Simulation summary

Within LDA, WSeO6 [Fm-3m] is found to have a V/N of 12.4 Å^3/atom.
SnZn2O3 [P3m1] was studied in GGA-PBE, where its V/N equals 14.4 Å^3/atom.